Crystal  Functional  Remark  Result
Re on Mo's site in free-standing monolayer MoS2 (2H) under 2% biaxial compression  r²SCAN+rVV10  a lower bound, as the guest's own compounds aren't counted; not checked against measurements  neutral-state formation energy at Mo-rich chemical potentials, with hexagonal close-packed rhenium as the Re source 2.00 eV; neutral-state formation energy at S-rich chemical potentials, with hexagonal close-packed rhenium as the Re source -0.73 eV
Pd on W's site in free-standing monolayer 2H-WSe2  r²SCAN+rVV10  not checked against measurements  ΔEf(q = 0) with μ_Pd from fcc Pd and μ_W from bcc W 3.63 eV
W–S divacancy in freestanding monolayer 2H-WS₂  HSE06  not checked against measurements  defect formation energy (DFE) at q = 0 vs. W(bcc) and S(α) 8.36 eV; formation energy of the neutral defect under W-rich conditions 6.99 eV; formation energy of the neutral defect under S-rich conditions 5.62 eV